Simulation summary

- O-site vacancy in 2:1 In:Zn amorphous oxide (cation atomic ratio), 168-atom sample no. 7: HSE06 (relaxed in HSE06) + transition-state theory with r2SCAN prefactors (remark: a learned potential made the glass; not checked against measurements; corrected for the glass's own relaxation) log₁₀(D₀ / cm² s⁻¹) for charge state +2, 100–400 °C -1.7